{"compound": "B₄P₃Sb", "space_group": "P3m1", "method": "WC", "enthalpy of formation [eV/atom]": -0.1}
{"compound": "MoZrN", "space_group": "P4/nmm", "system": "under 16 GPa", "method": "r2SCAN", "volumetric strain [%]": -5.436}
{"compound": "CaZn2AlSi", "space_group": "I-4m2", "method": "HSE06", "theoretical E_gap [eV]": 0.0}
{"compound": "HgAu₂SiS₂Se₂", "space_group": "C2", "system": "lattice fixed to that of Ag₂HgSiS₂Se₂", "method": "HSE06", "remark": "without LO-TO splitting", "highest Γ-point phonon frequency [cm-1]": 481}
{"compound": "S", "space_group": "P3₂21", "system": "sheared by +3.6% between the [1-100] and [11-20] axes", "method": "PET-OMat-S+D3(BJ) (machine-learned potential)", "lowest optical-branch frequency at the BZ center (negative for an imaginary mode) [cm-1]": 41.59}
{"compound": "KScTe2", "space_group": "P63/mmc", "method": "LDA", "remark": "doubtful", "total (electronic + ionic) dielectric constant": 17}
{"compound": "W₃Nb₂Ta", "space_group": "P4/mmm", "method": "r2SCAN", "lowest optical-branch frequency at the BZ center (negative for an imaginary mode) [cm-1]": 67.45}
{"compound": "WTlLu₅O₁₂", "space_group": "P1", "method": "r2SCAN+D3(BJ)", "CBM effective mass [m0]": 1.96}
{"compound": "In₂CF₂", "space_group": "P-3m1", "method": "HSE06", "theoretical minimum vertical band gap [eV]": 0.411}
{"compound": "SnAl₂ZnO₆", "space_group": "R3", "method": "rigid-ion Morse (force field)", "volume [Å^3/atom]": 10}
{"compound": "Cu₃ScY₂O₆", "space_group": "C2/m", "method": "MACE-MPA-0 (machine-learned potential)", "G_VRH [GPa]": 38.91, "E_VRH [GPa]": 105.2, "highest Gamma-point phonon wavenumber of the calculated cell [cm-1]": 627.5, "excess enthalpy over a mechanical mixture of R-3m ScCuO₂ and R-3m YCuO₂ [meV atom⁻¹]": 16.47, "Poisson's ratio (Voigt–Reuss–Hill average)": 0.351, "isotropic aggregate V_P [km s⁻¹]": 6.000}
{"compound": "Na₂TeSOF₄", "space_group": "Cm", "method": "SevenNet-l3i5+D3(BJ) (machine-learned potential)", "remark": "without LO-TO splitting", "highest Γ-point phonon frequency [cm-1]": 847}